Simulation summary

Task: estimate the r2SCANh result for AlTa₂O₆ [Cmmm].
Answer: volume per atom 10.7 Å³ per atom

Task: estimate the HSE06, on the structure from r2SCAN, of the electrons alone, at long wavelengths result for Al2GeS [I-42d].
Answer: optical birefringence from the HSE06 hybrid functional 0.081 and HSE06 refractive index 2.946

Q: What does HSE06 with spin-orbit coupling give for CsAuSe [Cmcm]?
A: The E_inv (HSE06, negative for inverted bands) is 2.88 eV, the HSE06 band gap including spin–orbit coupling is 2.53 eV and the topological energy gap from the HSE06 hybrid functional is 0.00 eV.

Task: estimate the r2SCAN+rVV10 result for HgInAsSe [R3m].
Answer: B0 56 GPa

Q: What does r2SCAN give for Cu₂CdSnSeS₃ [Cm]?
A: The magnetic moment is 0.00 μB per atom.

Q: What does r2SCAN give for Nb₂Se [C2/m]?
A: The ħω_p (r²SCAN) is 2.45 eV, the ρ(300 K) for 8 nm × 8 nm wire from r2SCAN is 110.2 μΩ-cm, the Ziman resistivity ρe-ph at T = 77 K (r²SCAN) is 16.43 μΩ-cm, the Drude relaxation time at 300 K (r2SCAN) is 7.4 fs, the temperature coefficient of the phonon-limited resistivity at 300 K in r2SCAN is 0.364 % per K and the ρ_max/ρ_min over crystal directions in r2SCAN is 1.58.

Task: estimate the r2SCAN+rVV10 result for Y₄GaTe₃ [P2/c].
Answer: volume per atom 28.5 Å³ per atom

Q: What does Boltzmann equation in the hybrid HSE06 give for SbO₂(OH) [P2₁/c] (temperature: 300)?
A: The average κL at 300 K (HSE06, BTE) is 11.87 W/m·K, the smallest eigenvalue of the HSE06 κl tensor at 300 K is 10.0 W/m·K, the max-to-min anisotropy ratio of the phonon thermal conductivity at 300 K from HSE06 BTE calculations is 1.30, the average phonon broadening relative to mode frequency at 300 K from the BTE with the HSE06 hybrid functional is 1.86 % and the wave-like tunneling fraction of κL at 300 K from the Boltzmann transport equation with HSE06 is 1.87 %.

Q: What does r2SCAN give for Be₂PbSiP₄ [I4̄]?
A: The volume per atom is 18.7 Å³ per atom.

Q: What does r2SCAN+rVV10 give for the LaCuOS (102) surface [P4/nmm]?
A: The γ_surf is 0.84 J m⁻².

Task: estimate the derived from AMSET without the carriers' screening of phonons (r2SCAN's bands fitted to HSE06's, with spin-orbit coupling), and from the phonons' Boltzmann equation (r2SCAN+rVV10) result for In4Se3S [P63mc].
Answer: peak n-type ZT at 300 K with the calculated lattice thermal conductivity 0.014

Task: estimate the r2SCAN result for UNi₄Pt [F4̄3m].
Answer: formation energy per atom -0.40 eV atom⁻¹

Task: estimate the an independent-particle absorption spectrum (r2SCAN, shifted to HSE06's gap) result for Sr₆Y₂Al₄O₁₅ [C2].
Answer: zero-frequency birefringence at the independent-particle level 0.020, variation of the optical absorption onset with polarisation 0.22 eV, independent-particle refractive index in the long-wavelength limit 1.77, ε∞ (IPA) 3.13, absorption coefficient at 589 nm 0.00 per μm and refractive-index anisotropy Δn at 589 nm (when below the direct energy gap) 0.021

Q: What does r2SCAN give for BaSrZrNbO₆ [F4̄3m]?
A: The G is 92 GPa and the Young's modulus is 234 GPa.

Q: What does r2SCAN give for the (112) surface of TaMnPd6 [P4/mmm]?
A: The WF is 4.81 eV.

Q: What does r2SCAN give for Hg₃SeS₂ [Imm2]?
A: The B0 is 55 GPa.

Task: estimate the r2SCAN result for ZrRh₃B [Pm3̄m].
Answer: G 106 GPa and Young's modulus 276 GPa

Task: estimate the r2SCAN with the coupling to phonons result for La₃Ni₂In₇ [Cmmm].
Answer: γ (r2SCAN, with SOC correction if any) 25.55 mJ/(mol K²)

Task: estimate the r2SCAN result for V₅SiB₂ T2 phase.
Answer: G 187 GPa and Young's modulus 445 GPa

Q: What does linear response in PBEsol give for Zr3NbC4 [R-3m]?
A: The electron-phonon coupling parameter λel-ph is 0.50.

Task: estimate the r2SCAN result for the (111) surface of Ag2S3 [Fdd2].
Answer: γ_surf 0.21 J m⁻²

Task: estimate the r2SCANh result for LaSiBO₅ [P3₁].
Answer: magnetic moment 0.00 μB per atom

Q: What does ensemble Monte Carlo (on r2SCAN's valleys corrected by HSE06) give for CaAl2O4 [Fd-3m] (bands: hse06, direction: fastest, kelvin: 300, field: 300, length: 50)?
A: The electron vd,max is 2.38 10⁷ cm/s, the field strength at which the electron drift velocity rises to 90% of its maximum is 630 kV/cm, the electron peak-velocity field is 840 kV/cm, the percentage fall in electron velocity from its maximum on doubling the field is 35 %, the electron drift velocity under an applied field of 300 kV/cm is 1.57 10⁷ cm/s and the average energy per electron in an electric field of 300 kV/cm is 0.079 eV.

Q: What does r2SCAN give for Rb₃ThF₇ [Cm]?
A: The volume per atom is 22.1 Å³ per atom.